DFT results

monoclinic K2AsBr5 (#5) by HSEsol -> calculated energy gap 2.83 eV
LuInSe<sub>2</sub> (Amm2) by GGA-PBEsol -> calculated energy gap 0.00 eV
CaFeBiHfO<sub>6</sub> (R3) by HSE06 (remark: not the ground state) -> calculated energy gap 2.96 eV
Ir<sub>5</sub>CuAl<sub>4</sub> (P4/mmm), at the lattice parameters of Ni<sub>5</sub>CuAl<sub>4</sub> by HSE06 -> calculated energy gap 0.00 eV
Na2AsF5 (I4mm) by GW (G0W0@LDA) -> calculated energy gap 8.35 eV
Ba<sub>2</sub>Ir (P6<sub>3</sub>mc) by HSE12 -> calculated energy gap 0.00 eV
SrMg<sub>2</sub>Se<sub>3</sub> (Immm) by DD-r2SCANH -> calculated energy gap 3.44 eV
TaNbNi<sub>2</sub> (P4/mmm) by LDA -> calculated energy gap 0.00 eV
MgZnGa (P6<sub>3</sub>/mmc) by HSE06 -> calculated energy gap 0.00 eV
BaCa<sub>3</sub>Sn<sub>8</sub> (R32) by HSE06 -> calculated energy gap 0.00 eV
V<sub>4</sub>InGa (C2/m) by HSE06 -> calculated energy gap 0.00 eV
Mg3Zn3GeO8 (C2/m) by MVS -> calculated energy gap 3.18 eV
Be<sub>2</sub>V (P6<sub>3</sub>/mmc), at the lattice parameters of Be<sub>2</sub>Mo by GGA-PBEsol -> calculated energy gap 0.00 eV
HfTaF6 (Fm-3m) by HSE06 (remark: doubtful: a missing or small moment may come from starting with too little spin, or none) -> calculated energy gap 0.00 eV
cubic LaScCu2 (#225) by HISS -> calculated energy gap 0.00 eV
Heusler FeCo<sub>2</sub>Ge, +2.4% strain along the [110] axis, no transverse cell relaxation by HSE06 -> calculated energy gap 0.00 eV